Computed values

Crystal, System, Method, Remark, Result
AlSb (F-43m) with C on 3.12% of the Al sites (5.4×10²⁰ cm⁻³), "periodic array of neutral dopants, at the undoped r2SCAN+rVV10 lattice, no spin-orbit coupling", LAK on r2SCAN geometries, not checked against measurements; one dopant per cell can't show mixed charge states, number of free carriers per dopant in the host's bands 0.00
InSb (F-43m) with Ga on 3.12% of the In sites (4.5×10²⁰ cm⁻³), "periodic array of neutral dopants, at the undoped r2SCAN+rVV10 lattice, no spin-orbit coupling", r2SCAN, not checked against measurements, number of free carriers per dopant in the host's bands 0.00
silicon-doped AlSb (F-43m) with a dopant concentration of 5.4×10²⁰ atoms/cm³ (3.12% of the aluminum replaced), "periodic array of neutral dopants, at the undoped r2SCAN+rVV10 lattice, no spin-orbit coupling", TASK on r2SCAN geometries, not checked against measurements; one dopant per cell can't show mixed charge states, number of free carriers per dopant in the host's bands 0.00
"cubic SiC (3C, F-43m) with 6.25% of the carbon atoms replaced by titanium (3.0×10²¹ cm⁻³)", "periodic array of neutral dopants, at the undoped r2SCAN lattice, site symmetry 3m, no spin-orbit coupling", HSE06 on r2SCAN geometries, not checked against measurements, number of free carriers per dopant in the host's bands 0.00; calculated band gap of the undoped host 2.223 eV; calculated gap between the doped cell's filled and empty bands (at the sampled k-points) 0.550 eV
"Pb-doped GaN (P63mc, 2.78% of Ga sites substituted, 1.2×10²¹ cm⁻³)", "periodic array of neutral dopants, at the undoped r2SCAN lattice, no spin-orbit coupling", TASK on r2SCAN geometries, not checked against measurements; one dopant per cell can't show mixed charge states, number of free carriers per dopant in the host's bands 0.00
Mo_Ga-doped α-Ga2O3 (R-3c) at 3.12% Ga-site occupancy (1.3×10^21 cm^-3), "periodic array of neutral dopants, at the undoped r2SCAN lattice, no spin-orbit coupling", HSE06 on r2SCAN geometries, not checked against measurements; one dopant per cell can't show mixed charge states, number of free carriers per dopant in the host's bands 0.00
"MgZnO2 in space group Pmc2₁ with 3.12% Sn substitution on the Mg sublattice, 6.6×10²⁰ cm⁻³", "ordered alloy, periodic array of neutral dopants, at the undoped r2SCAN lattice, no spin-orbit coupling", TASK on r2SCAN geometries, not checked against measurements; one dopant per cell can't show mixed charge states, number of free carriers per dopant in the host's bands 0.00
rutile GeO2 (P42/mnm) with a 6.25% Sn fraction on the Ge sublattice (2.2×10²¹ cm⁻³), "periodic array of neutral dopants, at the undoped r2SCAN lattice, no spin-orbit coupling", r2SCAN, not checked against measurements, number of free carriers per dopant in the host's bands 0.00
HfS2 (P-3m1) with P on 2.08% of the S sites (6.2×10²⁰ cm⁻³), "bulk layered crystal, periodic array of neutral dopants, at the undoped r2SCAN+rVV10 lattice, no spin-orbit coupling", LAK on r2SCAN+rVV10 geometries, not checked against measurements; one dopant per cell can't show mixed charge states, number of free carriers per dopant in the host's bands 0.00
"Sc-doped GaN (P63mc, 6.25% of Ga sites substituted, 2.7×10²¹ cm⁻³)", "periodic array of neutral dopants, at the undoped r2SCAN lattice, no spin-orbit coupling", LAK on r2SCAN geometries, not checked against measurements, number of free carriers per dopant in the host's bands 0.00
"O-doped BP (F-43m, 6.25% of P sites substituted, 2.7×10²¹ cm⁻³)", "periodic array of neutral dopants, at the undoped r2SCAN lattice, site symmetry 3m, no spin-orbit coupling", HSE06 on r2SCAN geometries, not checked against measurements; one dopant per cell can't show mixed charge states, number of free carriers per dopant in the host's bands 0.00
"In2O3 (cubic, Ia-3) with a substitutional S content of 4.8×10²⁰/cm³ (1.04% of O lattice sites)", "periodic array of neutral dopants, at the undoped r2SCAN lattice, no spin-orbit coupling", TASK on r2SCAN geometries, not checked against measurements, number of free carriers per dopant in the host's bands 0.00